DFT results

PBE0-D3(BJ)//ωB97X-D3(BJ) gives the GaI⁻ + I dissociation channel of electron attachment to an isolated GaI2 molecule (remark: not checked against measurements) a thermochemical threshold at 0 K of 0.64 eV.
r²SCAN-D4//ωB97X-D3(BJ) predicts that the gas-phase dissociative ionization e⁻ + Mg(NEt2)(OH) → Mg(OH)⁺ + NEt2 + 2 e⁻ (remark: not checked against measurements) has a thermochemical threshold at 0 K of 10.20 eV.
PBE0-D3(BJ)//ωB97X-D3(BJ) predicts that the gas-phase dissociative electron attachment e⁻ + GeH3(OtBu) → GeH2(OtBu)⁻ + H (remark: not checked against measurements) has a thermochemical threshold at 0 K of 1.63 eV.
r²SCAN-D4//ωB97X-D3(BJ) gives the gas-phase ion-pair formation e⁻ + In(CH2tBu)Cl2 → InCl2⁻ + CH2tBu⁺ (rearranged) + e⁻ (remark: not checked against measurements) a thermochemical threshold at 0 K of 5.65 eV.
PBE0-D3(BJ)//ωB97X-D3(BJ) gives the gas-phase dissociative electron attachment e⁻ + CH2tBu → tBu + CH2⁻ (parent molecule: neopentyl radical) (remark: not checked against measurements) a thermochemical threshold at 0 K of 3.36 eV.
ωB97M-V//ωB97X-D3(BJ) gives the gas-phase reaction e + PBr3 → PBr2 + Br⁺ + 2e (remark: not checked against measurements) a thermochemical threshold at 0 K of 14.24 eV.
PBE0-D3(BJ)//ωB97X-D3(BJ) gives the gas-phase dissociative ionization e⁻ + GaF3(OMe2) → GaF2(OMe2)⁺ + F + 2 e⁻ (remark: not checked against measurements) a thermochemical threshold at 0 K of 12.47 eV.
PBE0-D3(BJ)//ωB97X-D3(BJ) predicts that the gas-phase ion-pair formation e⁻ + InHMeCl → InMeCl⁺ + H⁻ + e⁻ (remark: not checked against measurements) has a thermochemical threshold at 0 K of 9.11 eV.
PBE0-D3(BJ)//ωB97X-D3(BJ) gives the gas-phase ion-pair formation e⁻ + Mo(NtBu) → Mo⁻ + NtBu⁺ (rearranged) + e⁻ (remark: not checked against measurements; a ground state's spin is unsure) a thermochemical threshold at 0 K of 8.54 eV.
r²SCAN-D4//ωB97X-D3(BJ) predicts that the gas-phase dissociative electron attachment e⁻ + EtPO3H2 → CH3CH2P(O)OH⁻ + OH (parent molecule: ethylphosphonic acid) (remark: not checked against measurements) has a thermochemical threshold at 0 K of 3.25 eV.
PBE0-D3(BJ)//ωB97X-D3(BJ) predicts that the gas-phase ion-pair formation e⁻ + SnCl2(NEt2) → SnCl2⁻ + NEt2⁺ (rearranged) + e⁻ (remark: not checked against measurements) has a thermochemical threshold at 0 K of 4.62 eV.
PBE0-D3(BJ)//ωB97X-D3(BJ) gives the gas-phase dissociative ionization e⁻ + ZrCl3(NEt2) → ZrCl2(NEt2) + Cl⁺ + 2 e⁻ (remark: not checked against measurements) a thermochemical threshold at 0 K of 17.96 eV.
B2GP-PLYP-D3(BJ)//ωB97X-D3(BJ) gives the formation of the weakly bound complex SnH2⁺ plus free CF3 and 2 outgoing electrons by electron impact on gas-phase SnH2(CF3) (remark: not checked against measurements) a thermochemical threshold at 0 K of 9.22 eV.
PBE0-D3(BJ)//ωB97X-D3(BJ) gives the gas-phase dissociative electron attachment e⁻ + Ir(acac)(CO)2 → Ir(CO)2 + acac⁻ (acac: acetylacetonato) (remark: not checked against measurements) a thermochemical threshold at 0 K of 1.83 eV.
r²SCAN-D4//ωB97X-D3(BJ) gives the gas-phase dissociative electron attachment e⁻ + NbF5(C2H4) → NbF4(C2H4)⁻ + F (remark: not checked against measurements) a thermochemical threshold at 0 K of 2.81 eV.
PBE0-D3(BJ)//ωB97X-D3(BJ) gives the gas-phase dissociative ionization e⁻ + NHMe → CH2=NH⁺ + H + 2 e⁻ (parent molecule: methylaminyl radical) (remark: not checked against measurements) a thermochemical threshold at 0 K of 11.15 eV.
r²SCAN-D4//ωB97X-D3(BJ) predicts that the gas-phase reaction e + VO(NH2)2 → V(NH2)2 + O⁺ + 2e (remark: not checked against measurements) has a thermochemical threshold at 0 K of 20.70 eV.
PBE0-D3(BJ)//ωB97X-D3(BJ) predicts that the gas-phase dissociative ionization e⁻ + TaOF2 → TaF2 + O⁺ + 2 e⁻ (remark: not checked against measurements; a ground state's spin is unsure) has a thermochemical threshold at 0 K of 21.63 eV.
PBE0-D3(BJ)//ωB97X-D3(BJ) predicts that the gas-phase ion-pair formation e⁻ + Fe(acac)2 → Fe(acac)⁺ + acac⁻ + e⁻ (acac: acetylacetonato) (remark: not checked against measurements) has a thermochemical threshold at 0 K of 8.29 eV.
B2GP-PLYP-D3(BJ)//ωB97X-D3(BJ) gives F⁻ formation from gaseous GeF2Cl by electron-induced ion-pair dissociation, leaving GeFCl⁺ (remark: not checked against measurements) a thermochemical threshold at 0 K of 10.36 eV.
r²SCAN-D4//ωB97X-D3(BJ) predicts that the gas-phase dissociative ionization e⁻ + SiMe(NMe2)3 → SiMe(NMe2)2 + NMe2⁺ + 2 e⁻ (remark: not checked against measurements; a ground state's spin is unsure; the ion is taken intact, though it has a lower isomer) has a thermochemical threshold at 0 K of 12.40 eV.
PBE0-D3(BJ)//ωB97X-D3(BJ) predicts that the gas-phase dissociative electron attachment e⁻ + ZrCl(OEt) → Zr(OEt) + Cl⁻ (remark: not checked against measurements; a ground state's spin is unsure) has a thermochemical threshold at 0 K of 1.80 eV.
B2GP-PLYP-D3(BJ)//ωB97X-D3(BJ) predicts that the gas-phase dissociative electron attachment e⁻ + SiI(NMe2)2 → SiI(NMe2)⁻ + NMe2 (remark: not checked against measurements) has a thermochemical threshold at 0 K of 1.42 eV.
ωB97M-V//ωB97X-D3(BJ) predicts that the gas-phase dissociative electron attachment e⁻ + Rh(CO)(CNMe) → Rh(CO) + CNMe⁻ (as loosely held pieces) (CNMe: methyl isocyanide) (remark: not checked against measurements) has a thermochemical threshold at 0 K of 1.89 eV.
B2GP-PLYP-D3(BJ)//ωB97X-D3(BJ) predicts that the gas-phase dissociative electron attachment e⁻ + Sn(OMe) → Sn + OCH3⁻ (remark: not checked against measurements; an atom's spin-orbit lowering may be too small) has a thermochemical threshold at 0 K of 1.69 eV.
ωB97M-V//ωB97X-D3(BJ) gives the gas-phase dissociative electron attachment e⁻ + GeCl2 → GeCl⁻ + Cl (remark: not checked against measurements) a thermochemical threshold at 0 K of 2.85 eV.
r²SCAN-D4//ωB97X-D3(BJ) gives electron-induced heterolytic cleavage of gas-phase ClF into the Cl cation and the F anion (remark: not checked against measurements) a thermochemical threshold at 0 K of 12.33 eV.
B2GP-PLYP-D3(BJ)//ωB97X-D3(BJ) predicts that the gas-phase dissociative ionization e⁻ + RhCl(CO)3 → RhCl(CO)2⁺ + CO + 2 e⁻ (remark: not checked against measurements) has a thermochemical threshold at 0 K of 10.97 eV.
B2GP-PLYP-D3(BJ)//ωB97X-D3(BJ) predicts that the gas-phase dissociative electron attachment e⁻ + pyrazine → C4H3N2 (SMILES [c]1cnccn1) + H⁻ (remark: not checked against measurements) has a thermochemical threshold at 0 K of 4.04 eV.
B2GP-PLYP-D3(BJ)//ωB97X-D3(BJ) gives the gas-phase ion-pair formation e⁻ + Zr(OEt) → Zr⁺ + OEt⁻ + e⁻ (remark: not checked against measurements; spin-contaminated; an atom's spin-orbit lowering may be too small) a thermochemical threshold at 0 K of 9.75 eV.
B2GP-PLYP-D3(BJ)//ωB97X-D3(BJ) predicts that F⁻ formation from gaseous AsF2 by electron-induced ion-pair dissociation, leaving AsF⁺ (remark: not checked against measurements) has a thermochemical threshold at 0 K of 10.46 eV.
r²SCAN-D4//ωB97X-D3(BJ) predicts that the gas-phase DEA reaction SiH2ClBr + e⁻ → SiHClBr + H⁻ (remark: not checked against measurements) has a thermochemical threshold at 0 K of 2.95 eV.